Calculated properties

Task: estimate the r2SCAN + a Boltzmann size-effect model result for Heusler Rh2CuSn [Fm-3m] ((111) top surface, current along [10-1], single crystal with fully diffuse surfaces) (remark: not checked against measurements; its bulk resistivity comes from a calculation that missed its lab check).
Answer: electrical resistivity at T = 295 K for a square cross-section interconnect line with 5 nm width 34.7 uOhm cm, electrical resistivity at T = 295 K for a square cross-section interconnect line with 10 nm width 19.8 uOhm cm and electrical resistivity at T = 295 K for a square cross-section interconnect line with 20 nm width 12.2 uOhm cm

Task: estimate the r2SCAN + a Boltzmann size-effect model result for C15 Al2Ca [Fd-3m, no. 227] (no grain boundaries, completely diffuse surface scattering, orientation average) (remark: not checked against measurements; its bulk resistivity comes from a calculation that missed its lab check).
Answer: electrical resistivity at T = 295 K for a square cross-section interconnect line with 5 nm width 32.5 uOhm cm, electrical resistivity at T = 295 K for a square cross-section interconnect line with 10 nm width 21.0 uOhm cm, electrical resistivity at T = 295 K for a square cross-section interconnect line with 20 nm width 15.2 uOhm cm and electrical resistivity at T = 295 K for a square cross-section interconnect line with 50 nm width 11.9 uOhm cm

Task: estimate the r2SCAN + a Boltzmann size-effect model result for Nb2AlC MAX phase [P63/mmc] ((10-10) top surface, current along [-12-10], single crystal with fully diffuse surfaces) (remark: not checked against measurements; its bulk resistivity comes from a calculation that missed its lab check).
Answer: electrical resistivity at T = 295 K for a square cross-section interconnect line with 5 nm width 25.5 uOhm cm, electrical resistivity at T = 295 K for a square cross-section interconnect line with 10 nm width 18.7 uOhm cm and electrical resistivity at T = 295 K for a square cross-section interconnect line with 20 nm width 15.2 uOhm cm

Q: What does RPBE + a Boltzmann size-effect model give for B2 osmium monosilicide (no grain boundaries, completely diffuse surface scattering, orientation average) (remark: not checked against measurements; its bulk resistivity comes from a calculation that missed its lab check)?
A: The electrical resistivity at T = 295 K for a square cross-section interconnect line with 5 nm width is 36.4 uOhm cm, the electrical resistivity at T = 295 K for a square cross-section interconnect line with 10 nm width is 21.0 uOhm cm, the electrical resistivity at T = 295 K for a square cross-section interconnect line with 20 nm width is 13.0 uOhm cm and the electrical resistivity at T = 295 K for a square cross-section interconnect line with 50 nm width is 8.10 uOhm cm.

Task: estimate the r2SCAN + a Boltzmann size-effect model result for Ga1 Li2 Pt1 [F-43m, no. 216] (no grain boundaries, completely diffuse surface scattering, orientation average) (remark: not checked against measurements; its bulk resistivity comes from a calculation that missed its lab check).
Answer: electrical resistivity at T = 295 K for a square cross-section interconnect line with 5 nm width 25.2 uOhm cm, electrical resistivity at T = 295 K for a square cross-section interconnect line with 10 nm width 16.8 uOhm cm, electrical resistivity at T = 295 K for a square cross-section interconnect line with 20 nm width 12.5 uOhm cm and electrical resistivity at T = 295 K for a square cross-section interconnect line with 50 nm width 10.0 uOhm cm

Task: estimate the r2SCAN + a Boltzmann size-effect model result for D011 Al3Ni ((010)-oriented single crystal, current direction [001], completely diffuse boundary scattering at the surfaces) (remark: not checked against measurements; its bulk resistivity comes from a calculation that missed its lab check).
Answer: electrical resistivity at T = 295 K for a square cross-section interconnect line with 5 nm width 40.6 uOhm cm, electrical resistivity at T = 295 K for a square cross-section interconnect line with 10 nm width 28.1 uOhm cm and electrical resistivity at T = 295 K for a square cross-section interconnect line with 20 nm width 21.5 uOhm cm

Q: What does r2SCAN + a Boltzmann size-effect model give for As1 Cu2 [P4/nmm, no. 129] ((100) surface orientation, in-plane transport direction orthogonal to [010], no grain boundaries, purely diffuse surface scattering) (remark: not checked against measurements; its bulk resistivity comes from a calculation that missed its lab check)?
A: The electrical resistivity at T = 295 K for a square cross-section interconnect line with 5 nm width is 49.5 uOhm cm, the electrical resistivity at T = 295 K for a square cross-section interconnect line with 10 nm width is 32.7 uOhm cm and the electrical resistivity at T = 295 K for a square cross-section interconnect line with 20 nm width is 24.6 uOhm cm.

Task: estimate the r2SCAN + a Boltzmann size-effect model result for D022 NbPd3 [I4/mmm, no. 139] (no grain boundaries, completely diffuse surface scattering, orientation average) (remark: not checked against measurements; its bulk resistivity comes from a calculation that missed its lab check).
Answer: electrical resistivity at T = 295 K for a square cross-section interconnect line with 5 nm width 44.1 uOhm cm, electrical resistivity at T = 295 K for a square cross-section interconnect line with 10 nm width 29.1 uOhm cm, electrical resistivity at T = 295 K for a square cross-section interconnect line with 20 nm width 21.3 uOhm cm and electrical resistivity at T = 295 K for a square cross-section interconnect line with 50 nm width 16.7 uOhm cm

Q: What does r2SCAN + a Boltzmann size-effect model give for C15 ZrMo2 ((110)-oriented single crystal, current direction [1-10], completely diffuse boundary scattering at the surfaces) (remark: not checked against measurements; its bulk resistivity comes from a calculation that missed its lab check)?
A: The electrical resistivity at T = 295 K for a square cross-section interconnect line with 5 nm width is 33.1 uOhm cm, the electrical resistivity at T = 295 K for a square cross-section interconnect line with 10 nm width is 23.3 uOhm cm and the electrical resistivity at T = 295 K for a square cross-section interconnect line with 20 nm width is 18.1 uOhm cm.

Task: estimate the r2SCAN + a Boltzmann size-effect model result for Ge2 Ni2 Y1 [I4/mmm, no. 139] ((100) surface orientation, in-plane transport direction orthogonal to [010], no grain boundaries, purely diffuse surface scattering) (remark: not checked against measurements; its bulk resistivity comes from a calculation that missed its lab check).
Answer: electrical resistivity at T = 295 K for a square cross-section interconnect line with 5 nm width 27.5 uOhm cm, electrical resistivity at T = 295 K for a square cross-section interconnect line with 10 nm width 21.5 uOhm cm and electrical resistivity at T = 295 K for a square cross-section interconnect line with 20 nm width 18.3 uOhm cm

Q: What does r2SCAN + a Boltzmann size-effect model give for hcp osmium ((11-20)-oriented single crystal, current direction [0001], completely diffuse boundary scattering at the surfaces) (remark: not checked against measurements)?
A: The electrical resistivity at T = 295 K for a square cross-section interconnect line with 5 nm width is 10.2 uOhm cm, the electrical resistivity at T = 295 K for a square cross-section interconnect line with 10 nm width is 8.07 uOhm cm and the electrical resistivity at T = 295 K for a square cross-section interconnect line with 20 nm width is 6.91 uOhm cm.

Task: estimate the r2SCAN + a Boltzmann size-effect model result for B4 V3 [Immm, no. 71] (no grain boundaries, completely diffuse surface scattering, orientation average) (remark: not checked against measurements; its bulk resistivity comes from a calculation that missed its lab check).
Answer: electrical resistivity at T = 295 K for a square cross-section interconnect line with 5 nm width 28.5 uOhm cm, electrical resistivity at T = 295 K for a square cross-section interconnect line with 10 nm width 19.1 uOhm cm, electrical resistivity at T = 295 K for a square cross-section interconnect line with 20 nm width 14.4 uOhm cm and electrical resistivity at T = 295 K for a square cross-section interconnect line with 50 nm width 11.7 uOhm cm

Q: What does r2SCAN + a Boltzmann size-effect model give for nickel disilicide (NiSi2) [Fm-3m, no. 225] ((110)-oriented single crystal, current direction [1-10], completely diffuse boundary scattering at the surfaces) (remark: not checked against measurements; its bulk resistivity comes from a calculation that missed its lab check)?
A: The electrical resistivity at T = 295 K for a square cross-section interconnect line with 5 nm width is 43.3 uOhm cm, the electrical resistivity at T = 295 K for a square cross-section interconnect line with 10 nm width is 27.1 uOhm cm and the electrical resistivity at T = 295 K for a square cross-section interconnect line with 20 nm width is 19.0 uOhm cm.

Q: What does PBEsol + a Boltzmann size-effect model give for orthorhombic Ni3Sb (orientation average, monocrystalline, completely diffuse surface scattering, lattice constant a < b) (remark: not checked against measurements; its bulk resistivity comes from a calculation that missed its lab check)?
A: The electrical resistivity at T = 295 K for a square cross-section interconnect line with 5 nm width is 29.9 uOhm cm, the electrical resistivity at T = 295 K for a square cross-section interconnect line with 10 nm width is 20.5 uOhm cm, the electrical resistivity at T = 295 K for a square cross-section interconnect line with 20 nm width is 15.9 uOhm cm and the electrical resistivity at T = 295 K for a square cross-section interconnect line with 50 nm width is 13.2 uOhm cm.

Q: What does PBEsol + a Boltzmann size-effect model give for La1 Pd1 [Cmcm, no. 63] (no grain boundaries, completely diffuse surface scattering, orientation average) (remark: not checked against measurements; its bulk resistivity comes from a calculation that missed its lab check)?
A: The electrical resistivity at T = 295 K for a square cross-section interconnect line with 5 nm width is 46.5 uOhm cm, the electrical resistivity at T = 295 K for a square cross-section interconnect line with 10 nm width is 33.3 uOhm cm, the electrical resistivity at T = 295 K for a square cross-section interconnect line with 20 nm width is 26.8 uOhm cm and the electrical resistivity at T = 295 K for a square cross-section interconnect line with 50 nm width is 23.2 uOhm cm.

Q: What does r2SCAN + a Boltzmann size-effect model give for In2 Li1 Rh1 [Fm-3m, no. 225] ((110)-oriented single crystal, current direction [1-10], completely diffuse boundary scattering at the surfaces) (remark: not checked against measurements; its bulk resistivity comes from a calculation that missed its lab check)?
A: The electrical resistivity at T = 295 K for a square cross-section interconnect line with 5 nm width is 28.2 uOhm cm, the electrical resistivity at T = 295 K for a square cross-section interconnect line with 10 nm width is 18.0 uOhm cm and the electrical resistivity at T = 295 K for a square cross-section interconnect line with 20 nm width is 13.0 uOhm cm.

Task: estimate the r2SCAN + a Boltzmann size-effect model result for B2 PdCu ((111)-oriented single crystal, current direction [10-1], completely diffuse boundary scattering at the surfaces) (remark: not checked against measurements; its bulk resistivity comes from a calculation that missed its lab check).
Answer: electrical resistivity at T = 295 K for a square cross-section interconnect line with 5 nm width 26.4 uOhm cm, electrical resistivity at T = 295 K for a square cross-section interconnect line with 10 nm width 15.1 uOhm cm and electrical resistivity at T = 295 K for a square cross-section interconnect line with 20 nm width 9.37 uOhm cm

Q: What does r2SCAN + a Boltzmann size-effect model give for Ag2 Si2 Sr1 [I4/mmm, no. 139] ((100) surface orientation, in-plane transport direction orthogonal to [010], no grain boundaries, purely diffuse surface scattering) (remark: not checked against measurements; its bulk resistivity comes from a calculation that missed its lab check)?
A: The electrical resistivity at T = 295 K for a square cross-section interconnect line with 5 nm width is 30.6 uOhm cm, the electrical resistivity at T = 295 K for a square cross-section interconnect line with 10 nm width is 18.9 uOhm cm and the electrical resistivity at T = 295 K for a square cross-section interconnect line with 20 nm width is 13.0 uOhm cm.

Task: estimate the r2SCAN + a Boltzmann size-effect model result for D019 MoRh3 (no grain boundaries, completely diffuse surface scattering, orientation average) (remark: not checked against measurements; its bulk resistivity comes from a calculation that missed its lab check).
Answer: electrical resistivity at T = 295 K for a square cross-section interconnect line with 5 nm width 39.7 uOhm cm, electrical resistivity at T = 295 K for a square cross-section interconnect line with 10 nm width 29.7 uOhm cm, electrical resistivity at T = 295 K for a square cross-section interconnect line with 20 nm width 24.6 uOhm cm and electrical resistivity at T = 295 K for a square cross-section interconnect line with 50 nm width 21.6 uOhm cm

Task: estimate the r2SCAN + a Boltzmann size-effect model result for orthorhombic tungsten monoboride ((110)-oriented single crystal, current direction [001], completely diffuse boundary scattering at the surfaces) (remark: not checked against measurements; its bulk resistivity comes from a calculation that missed its lab check).
Answer: electrical resistivity at T = 295 K for a square cross-section interconnect line with 5 nm width 22.5 uOhm cm, electrical resistivity at T = 295 K for a square cross-section interconnect line with 10 nm width 16.7 uOhm cm and electrical resistivity at T = 295 K for a square cross-section interconnect line with 20 nm width 13.6 uOhm cm

Task: estimate the r2SCAN + a Boltzmann size-effect model result for Cu2 Sc1 [I4/mmm, no. 139] ((111)-oriented single crystal, current direction [1-10], completely diffuse boundary scattering at the surfaces) (remark: not checked against measurements; its bulk resistivity comes from a calculation that missed its lab check).
Answer: electrical resistivity at T = 295 K for a square cross-section interconnect line with 5 nm width 40.9 uOhm cm, electrical resistivity at T = 295 K for a square cross-section interconnect line with 10 nm width 26.1 uOhm cm and electrical resistivity at T = 295 K for a square cross-section interconnect line with 20 nm width 18.7 uOhm cm

Q: What does r2SCAN + a Boltzmann size-effect model give for L12 Mg3In [Pm-3m] ((111) top surface, current in that plane and perpendicular to [10-1], single crystal with fully diffuse surfaces) (remark: not checked against measurements; its bulk resistivity comes from a calculation that missed its lab check)?
A: The electrical resistivity at T = 295 K for a square cross-section interconnect line with 5 nm width is 25.5 uOhm cm, the electrical resistivity at T = 295 K for a square cross-section interconnect line with 10 nm width is 15.7 uOhm cm and the electrical resistivity at T = 295 K for a square cross-section interconnect line with 20 nm width is 10.8 uOhm cm.

Q: What does r2SCAN + a Boltzmann size-effect model give for Ni4 Si1 Y1 [Cmmm, no. 65] (top-surface normal (010), J in the surface plane, J ⊥ [001], single crystal, p = 0, b > a setting) (remark: not checked against measurements; its bulk resistivity comes from a calculation that missed its lab check)?
A: The electrical resistivity at T = 295 K for a square cross-section interconnect line with 5 nm width is 55.3 uOhm cm, the electrical resistivity at T = 295 K for a square cross-section interconnect line with 10 nm width is 36.8 uOhm cm and the electrical resistivity at T = 295 K for a square cross-section interconnect line with 20 nm width is 27.5 uOhm cm.

Task: estimate the r2SCAN + a Boltzmann size-effect model result for Pd1 Sc1 [Pm-3m, no. 221] ((110)-oriented single crystal, current direction [001], completely diffuse boundary scattering at the surfaces) (remark: not checked against measurements; its bulk resistivity comes from a calculation that missed its lab check).
Answer: electrical resistivity at T = 295 K for a square cross-section interconnect line with 5 nm width 19.4 uOhm cm, electrical resistivity at T = 295 K for a square cross-section interconnect line with 10 nm width 15.1 uOhm cm and electrical resistivity at T = 295 K for a square cross-section interconnect line with 20 nm width 12.7 uOhm cm